Simulation summary

gillespite (BaFeSi₄O₁₀) was studied in MS2, where its total magnetic moment per atom equals 0.2 μ_B/atom.